First-principles data

Compound; Space group; Method; Remark; E_f [eV per atom]
CoCu2Sn4; C2/m; BEEF-vdW; doubtful: it includes the strain energy of another functional's geometry; 0.02